Simulation summary

| Formula | Symmetry | System | Method | Remark | Result |
|---|---|---|---|---|---|
| HfSSe | - | point defect I_Se (site 1 of 3) in a sheet, site fraction 1/9 | LDA | doubtful | E_vac − EF 5.29 eV |
| CoFe2 | Fmmm, no. 69 | (010)-oriented surface, film thickness 9.9 Å | PBEsol | - | E_surf 2.70 J/m² |
| zirconium mononitride | I4/mmm, no. 139 | with -0.75% equibiaxial strain applied parallel to (001) | PBE | - | lattice parameter a 3.224 angstrom; cell parameter along the c axis 4.612 angstrom |
| Cs2SnI6 | Fm-3m | - | PBE | - | formation energy from the elements -1.06 eV per atom |